{"compound": "GaHf4GeC2", "space_group": "P-6m2, No. 187", "method": "DFT (LDA)", "N(E) within ~0.2 eV of E_F [states/eV per atom]": 0.334}
{"compound": "KNaZn2P2", "space_group": "P4mm", "method": "DFT (PBEsol)", "volume [Å^3/atom]": 20.6}
{"compound": "Sr3BaSiGe3", "space_group": "Pmm2, No. 25", "method": "DFT (PBEsol)", "remark": "without LO-TO splitting", "top zone-centre optical mode [cm⁻¹]": 279}
{"compound": "3R-MoS2", "space_group": "R3m", "system": "+3% uniaxial strain along [11-20]", "method": "rev-vdW-DF2", "average strain perpendicular to the loading direction [%]": -0.736}
{"compound": "AlGa2Ti", "space_group": "I-4m2, No. 119", "method": "SevenNet-l3i5 (machine-learned potential)", "stiffness matrix element C44 [GPa]": 39.56, "Poisson's ratio from the Hill-averaged bulk and shear moduli": 0.350, "longitudinal wave velocity of the polycrystalline aggregate [km s⁻¹]": 5.326, "transverse sound velocity v_t of the polycrystalline aggregate [km s⁻¹]": 2.555, "Debye characteristic temperature from elastic data [K]": 339.7}
{"compound": "Mg4NaSb3", "space_group": "P4/mmm, No. 123", "system": "under an applied pressure of 2 GPa", "method": "HISS+SOC", "theoretical bandgap energy [eV]": 0.73}
{"compound": "YTiN2", "space_group": "R-3m", "system": "on the lattice of YHfN2", "method": "PBEsol+DMFT", "theoretical bandgap energy [eV]": 0.00}
{"compound": "ordered Ge0.5Si0.5O2", "space_group": "P222_1, No. 17", "system": "lattice fixed to that of SnSiO4", "method": "hybrid DFT (HSE06)", "theoretical bandgap energy [eV]": 5.62}
{"compound": "Cd2Ca2Sr2As2SbP", "space_group": "Cm, No. 8", "method": "DFT (r2SCAN)", "hole eff. mass (directional harmonic avg.) [m₀]": 0.281, "highest zone-center phonon frequency of the computed cell [cm⁻¹]": 241.9, "enthalpy of mixing ΔH_mix from the Cmc21 end members SrCaCdAsSb and SrCaCdAsP [meV atom⁻¹]": 14.43}
{"compound": "MgLiNaS2", "space_group": "I-4m2, No. 119", "method": "PET-OMAD-S (machine-learned potential)", "lowest zone-centre optic mode frequency (negative when imaginary) [cm⁻¹]": -57.72}
{"compound": "CaLa2Te3", "space_group": "P-3m1", "system": "+5.4% shear strain between [0001] and [1-100]", "method": "AM05", "theoretical bandgap energy [eV]": 0.00}
{"compound": "Mn2CSb", "space_group": "P63/mmc", "system": "on the lattice of Nb2CSb", "method": "mBEEF", "total magnetic moment per atom [μ_B/atom]": 1.68}